{"compound": "CrNi6Sb", "space_group": "P4/mmm, no. 123", "system": "neutral hydrogen interstitial (H_i), cell size N_atoms = 32", "method": "DFT-r2SCAN", "greatest distance moved by any host atom [Å]": 0.027}
{"compound": "AuBa2Ca", "space_group": "R3m, no. 160", "system": "neutral oxygen interstitial (O_i), cell size N_atoms = 28", "method": "DFT-r2SCAN", "greatest distance moved by any host atom [Å]": 0.311}
{"compound": "O6PdPt2Sr", "space_group": "Cmmm, no. 65", "system": "neutral oxygen vacancy (VO) (4-fold site), cell size N_atoms = 30", "method": "DFT-r2SCAN", "greatest distance moved by any host atom [Å]": 0.145}
{"compound": "CuKS3Th", "space_group": "Cmcm, no. 63", "system": "neutral copper-on-sulfur antisite defect (CuS) (5-fold site), cell size N_atoms = 36", "method": "DFT-PBEsol", "greatest distance moved by any host atom [Å]": 0.180}